La3BCCl3 in P-1 by r2SCAN meta-GGA -> average Bader volume of La 23.0 Å3, average Bader volume of B 11.0 Å3, average Bader volume of C 16.9 Å3, average Bader volume of Cl 27.3 Å3
VCrFeGa in F-43m, cubic by r2SCAN meta-GGA -> average Bader volume of V 11.4 Å3, average Bader volume of Cr 12.5 Å3, average Bader volume of Fe 13.6 Å3, average Bader volume of Ga 14.9 Å3
CoPd2Pt9 in P4/mmm, tetragonal by r2SCAN meta-GGA -> average Bader volume of Co 9.6 Å3, average Bader volume of Pd 13.5 Å3, average Bader volume of Pt 15.9 Å3
KAuNpS3 in Cmcm, orthorhombic by r2SCAN+rVV10 -> average Bader volume of K 20.7 Å3, average Bader volume of Au 22.5 Å3, average Bader volume of Np 18.7 Å3, average Bader volume of S 27.8 Å3
CaCuRhO4 in C2/c, monoclinic by r2SCAN+U -> average Bader volume of Ca 11.4 Å3, average Bader volume of Cu 10.5 Å3, average Bader volume of Rh 11.2 Å3, average Bader volume of O 12.2 Å3
KEu2MoO6 in C2/m by r2SCAN meta-GGA -> average Bader volume of K 17.9 Å3, average Bader volume of Eu 16.5 Å3, average Bader volume of Mo 10.0 Å3, average Bader volume of O 14.8 Å3
KO2 in Immm by r2SCAN meta-GGA -> average Bader volume of K 18.5 Å3, average Bader volume of O 15.9 Å3
La5Ag2Sb in I4/mcm, tetragonal by r2SCAN meta-GGA -> average Bader volume of La 28.4 Å3, average Bader volume of Ag 32.2 Å3, average Bader volume of Sb 42.5 Å3
Y3MgFe in C2/m, monoclinic by r2SCAN meta-GGA -> average Bader volume of Y 24.8 Å3, average Bader volume of Mg 35.2 Å3, average Bader volume of Fe 26.8 Å3
C10H12CoNO7P in P-1, triclinic by r2SCAN+rVV10 -> average Bader volume of N 10.4 Å3, average Bader volume of H 4.7 Å3, average Bader volume of Co 9.2 Å3, average Bader volume of C 9.3 Å3, average Bader volume of P 3.4 Å3, average Bader volume of O 15.4 Å3
Li2CdUSe4 in P2/m, monoclinic by r2SCAN meta-GGA -> average Bader volume of Li 4.1 Å3, average Bader volume of Cd 17.8 Å3, average Bader volume of U 20.5 Å3, average Bader volume of Se 34.1 Å3
Cs2OsBrCl5 in I4mm by r2SCAN+rVV10 -> average Bader volume of Cs 35.0 Å3, average Bader volume of Os 14.0 Å3, average Bader volume of Br 33.4 Å3, average Bader volume of Cl 29.5 Å3
Rb3PaU3Se8 in R-3m by r2SCAN+rVV10 -> average Bader volume of Rb 29.2 Å3, average Bader volume of Pa 21.8 Å3, average Bader volume of U 22.8 Å3, average Bader volume of Se 38.7 Å3
KF5 in P-1, triclinic by r2SCAN meta-GGA -> average Bader volume of K 20.0 Å3, average Bader volume of F 14.2 Å3
Li2IrO3 in C2/c, monoclinic by r2SCAN meta-GGA -> average Bader volume of Li 2.8 Å3, average Bader volume of Ir 11.9 Å3, average Bader volume of O 11.9 Å3
RbHgRuBr6 in P312 by r2SCAN+rVV10 -> average Bader volume of Rb 29.1 Å3, average Bader volume of Hg 21.8 Å3, average Bader volume of Ru 14.6 Å3, average Bader volume of Br 36.7 Å3
PbCo(PO4)2 in C2/m by r2SCAN+U -> average Bader volume of Pb 13.5 Å3, average Bader volume of Co 9.5 Å3, average Bader volume of P 2.9 Å3, average Bader volume of O 14.3 Å3
Li2MgPaS4 in I-4m2 by r2SCAN meta-GGA -> average Bader volume of Li 3.9 Å3, average Bader volume of Mg 6.0 Å3, average Bader volume of Pa 19.5 Å3, average Bader volume of S 31.3 Å3
CoPd3Pt4 in I4/mmm, tetragonal by r2SCAN meta-GGA -> average Bader volume of Co 10.0 Å3, average Bader volume of Pd 14.1 Å3, average Bader volume of Pt 16.5 Å3
Mg14CoBi in P-6m2, hexagonal by r2SCAN meta-GGA -> average Bader volume of Co 53.0 Å3, average Bader volume of Bi 51.1 Å3
Sc4MnZn in P-1 by r2SCAN meta-GGA -> average Bader volume of Mn 29.2 Å3
Fr2CoCl5 in I4mm, tetragonal by r2SCAN+U+rVV10 -> average Bader volume of Fr 41.0 Å3, average Bader volume of Co 10.8 Å3, average Bader volume of Cl 31.4 Å3
Mn2CoPt9 in P4/mmm, tetragonal by r2SCAN meta-GGA -> average Bader volume of Mn 9.5 Å3, average Bader volume of Co 9.8 Å3, average Bader volume of Pt 16.5 Å3
Zr2CoPt9 in P4/mmm, tetragonal by r2SCAN meta-GGA -> average Bader volume of Zr 11.3 Å3, average Bader volume of Co 10.2 Å3, average Bader volume of Pt 17.3 Å3